At the DFT (PBEsol) level, the band of the Si-O stretch of OH bonded to Si (mixed with the bend of OH bonded to Si; motion of the slab's own bonds; 6 modes per cell) at the reacting site before the step O-H* + SiMe3(NMe2) → O-SiMe3* + HNMe2 on α-cristobalite SiO2(101) with a single-silanol density of 4.9 nm⁻² (in-plane cell area of 1.6 nm²) (remark: such values missed their lab check in r2SCAN+rVV10) shows an intensity-weighted mean harmonic frequency of 906 cm-1. At the rev-vdW-DF2//r²SCAN+rVV10 level, the reaction MoCl5 → MoCl4* + Cl* (dissociative adsorption) on adsorbate-free monoclinic HfO2(-111) (A = 1.31 nm² per surface cell) (remark: not checked against measurements; the product has a lower form) shows a reaction energy ΔE, separated reactants → product of -3.16 eV.